{"compound": "stannite Cu2HgGeTe4", "space_group": "I-42m", "system": "(103) surface", "method": "r2SCAN+rVV10", "surface energy [J/m²]": 0.51}
{"compound": "(110)-oriented Hg8Zn3RuTe12 surface", "space_group": "P1, no. 1", "method": "r2SCAN+rVV10", "surface energy [J/m²]": 0.36}
{"compound": "(010)-oriented ScInTe3 surface", "space_group": "Cmc2_1, no. 36", "method": "the study of adsorption in HSE06+D4 (starting from r2SCAN's structures)", "remark": "at this coverage", "adsorption energy of H by HSE06+D4 [eV]": 1.26}
{"compound": "Ba3Mo2O9", "space_group": "R-3c", "method": "derived from HSE06, and from the study of self-trapping (r2SCAN, with the carrier's self-interaction removed), with any spin-orbit correction", "theoretical band gap, with any spin-orbit shift, less the depth of the self-trapped hole's level [eV]": 2.23}
{"compound": "BaAu2", "space_group": "P6/mmm, no. 191", "system": "Vac_Au[0], Au-rich growth conditions", "method": "r2SCAN", "formation energy [eV]": 0.97}
{"compound": "(010)-oriented BaAlBO4 surface", "space_group": "Cm, no. 8", "method": "r2SCAN", "surface energy [J/m²]": 1.11}
{"compound": "(001)-oriented V2Sb surface", "space_group": "Pmmn, no. 59", "method": "r2SCAN", "surface energy [J/m²]": 0.80}
{"compound": "Mn3Pd5Sn2", "space_group": "R-3m, no. 166", "method": "r2SCAN", "bulk modulus [GPa]": 139}
{"compound": "Mo4N3", "space_group": "Imm2, no. 44", "system": "dilute Ga impurity", "method": "r2SCAN", "heat of solution of Ga [eV]": 1.21, "heat of solution of Ga at saturation [eV]": 1.96, "change of volume by one atom of Ga [Å³]": 0.1}
{"compound": "ordered Sr0.125Ca0.875VO2", "space_group": "C2, no. 5", "method": "r2SCAN", "volume [Å³ per atom]": 11.6}
{"compound": "(10-11)-oriented NbSn2 surface", "space_group": "P6_222, no. 180", "method": "r2SCAN", "surface energy [J/m²]": 1.13}
{"compound": "Ca4Hf3TiO12", "space_group": "I4mm", "system": "(001) surface", "method": "r2SCAN+rVV10", "remark": "perhaps lowered by a distortion", "surface energy [J/m²]": 1.44}
{"compound": "(013)-oriented Gd4C2Cl5 surface", "space_group": "Immm, no. 71", "method": "r2SCAN", "surface energy [J/m²]": 0.37}
{"compound": "Ba4Zr3O10", "space_group": "I4/mmm, no. 139", "method": "DD-RSH-CAM with spin-orbit coupling", "theoretical excess of the least direct gap over the band gap by DD-RSH-CAM [eV]": 0.24}
{"compound": "ZnAuInSe3", "space_group": "Cm", "method": "r2SCAN+rVV10", "formation energy [eV per atom]": -0.48}
{"compound": "(021)-oriented La3RuGe3 surface", "space_group": "Cmcm, no. 63", "method": "r2SCAN", "remark": "on the LaRu side of (021), next to La and Ru", "barrier to splitting gaseous CH4 in r2SCAN [eV]": 0.491, "barrier to splitting adsorbed CH4 in r2SCAN [eV]": 0.66, "transition-state energy for splitting CH4 in r2SCAN [eV]": 0.49, "energy of CH4's fragments side by side in r2SCAN [eV]": -0.29}